Computed values

[r²SCAN+SOC] tetragonal AuGa4Ge3Sr2 (space group P-4m2), neutral xenon in an interstitial position, 40-atom supercell: density of states within about 0.4 eV of the Fermi energy = 0.273 states/eV per atom
[PBEsol] trigonal GaGeY (space group P3m1), neutral vacant germanium site, 24-atom supercell: density of states within about 0.4 eV of the Fermi energy = 0.346 states/eV per atom
[r2SCAN] cubic Laves phase Co2Ta: density of states within about 0.4 eV of the Fermi energy = 1.009 states/eV per atom, DOS spin polarization near EF = 4.69 %, maximum spin magnetic moment on a single atom = 1.460 μ_B
[mBEEF] tetragonal AlPt4Sr2Zn3 (space group P-4m2): density of states within about 0.4 eV of the Fermi energy = 0.333 states/eV per atom
[optB88-vdW] orthorhombic Ca2Ga4Pd3Pt (space group C222), cadmium dopant on a gallium site (site 2 of 3), site fraction 1/12: density of states within about 0.4 eV of the Fermi energy = 0.440 states/eV per atom
[mBEEF] tetragonal FeMnNi2 (space group P4/mmm): density of states within about 0.4 eV of the Fermi energy = 0.817 states/eV per atom, DOS spin polarization near EF = -40.78 %, maximum spin magnetic moment on a single atom = 3.472 μ_B
[r²SCAN+rVV10] tetragonal BaCoGa6 (space group P4/mmm), nickel dopant on a cobalt site, site fraction 1/4: density of states within about 0.4 eV of the Fermi energy = 0.437 states/eV per atom
[r²SCAN+SOC] cubic AlPt2 (space group Fm-3m): density of states within about 0.4 eV of the Fermi energy = 0.299 states/eV per atom
[BEEF-vdW] trigonal C2P2TiV3 (space group P3m1) (remark: doubtful: the average over energy may be far from the value at the Fermi level itself, and can even change the other way): density of states within about 0.4 eV of the Fermi energy = 0.406 states/eV per atom
[PBEsol] hexagonal TaV2 (space group P63/mmc), neutral vacant vanadium site (6-fold site), 36-atom supercell: density of states within about 0.4 eV of the Fermi energy = 1.028 states/eV per atom
[r2SCAN] Co2P (space group P-62m): density of states within about 0.4 eV of the Fermi energy = 0.838 states/eV per atom, DOS spin polarization near EF = -71.45 %, maximum spin magnetic moment on a single atom = 1.067 μ_B
[HSE06] cubic PtZn3 (space group Pm-3m), cobalt dopant on a platinum site, site fraction 1/8: density of states within about 0.4 eV of the Fermi energy = 0.280 states/eV per atom
[LDA] triclinic As2PTe3Y6 (space group P-1): density of states within about 0.4 eV of the Fermi energy = 0.356 states/eV per atom
[mBEEF] cubic Cu4NbPt (space group F-43m), zinc dopant on a copper site, site fraction 1/16: density of states within about 0.4 eV of the Fermi energy = 0.441 states/eV per atom
[PBEsol] beta-Cr2N: density of states within about 0.4 eV of the Fermi energy = 1.043 states/eV per atom
[HISS] monoclinic AgMo9Pt2 (space group P2/m): density of states within about 0.4 eV of the Fermi energy = 0.553 states/eV per atom
[BLYP] Nb3WMo4 (space group P4/mmm), Bi substituting for W, 1 in 4: density of states within about 0.4 eV of the Fermi energy = 0.706 states/eV per atom
[vdW-DF3-opt2] tetragonal Ag2BaSn2 (space group I4/mmm): density of states within about 0.4 eV of the Fermi energy = 0.395 states/eV per atom
[N12-SX] Hf4N (space group Cmmm): density of states within about 0.4 eV of the Fermi energy = 0.305 states/eV per atom
[HSE06] tetragonal CoTa2 (space group I4/mcm), gallium dopant on a tantalum site, site fraction 1/16: density of states within about 0.4 eV of the Fermi energy = 0.615 states/eV per atom
[HSE06] tetragonal BaP2Pd4Sn (space group P4/mmm), neutral vacant palladium site, 32-atom supercell: density of states within about 0.4 eV of the Fermi energy = 0.435 states/eV per atom
[rMS-RPBEl] trigonal Ge4Ni6Pt (space group P3m1), indium dopant on a germanium site (site 1 of 4), site fraction 1/12: density of states within about 0.4 eV of the Fermi energy = 0.549 states/eV per atom
[BEEF-vdW] Co2NiAl3 (space group P3m1), neutral Ni vacancy, 54-atom cell: density of states within about 0.4 eV of the Fermi energy = 0.679 states/eV per atom, DOS spin polarization near EF = -41.96 %, total spin magnetic moment of the cell = 22.79 μ_B, maximum spin magnetic moment on a single atom = 1.457 μ_B
[PBEsol] tetragonal Al2B2Fe (space group P4/mbm): density of states within about 0.4 eV of the Fermi energy = 0.382 states/eV per atom, maximum spin magnetic moment on a single atom = 0.000 μ_B, DOS spin polarization near EF = 0.25 %
[r²SCAN+SOC] rhombohedral Ag2Ba4Ga (space group R-3m), neutral antisite silver on the gallium sublattice, 28-atom supercell: density of states within about 0.4 eV of the Fermi energy = 0.774 states/eV per atom
[r2SCAN] A15 Nb3Si (space group Pm-3n), lithium dopant on a niobium site, site fraction 1/24: density of states within about 0.4 eV of the Fermi energy = 0.870 states/eV per atom
[PBEsol] Cd5HgO6 (space group C2/m) (remark: doubtful): density of states within about 0.4 eV of the Fermi energy = 0.284 states/eV per atom
[r2SCAN] InSbO2 (space group R-3m) (remark: doubtful): density of states within about 0.4 eV of the Fermi energy = 0.152 states/eV per atom
[LDA] hexagonal SnTe2 (space group P63mc): density of states within about 0.4 eV of the Fermi energy = 0.552 states/eV per atom
[PBEsol] triclinic HfN5Zr5 (space group P-1), molybdenum dopant on a zirconium site (site 3 of 3), site fraction 1/15: density of states within about 0.4 eV of the Fermi energy = 0.384 states/eV per atom
[r2SCAN] orthorhombic Au3CdCu11La6Sn9 (space group C222): density of states within about 0.4 eV of the Fermi energy = 0.410 states/eV per atom
[r²SCAN+rVV10] monoclinic LaNi8P2 (space group C2/m), neutral vacant nickel site (next to 9 Ni and 2 P), 33-atom supercell: density of states within about 0.4 eV of the Fermi energy = 0.746 states/eV per atom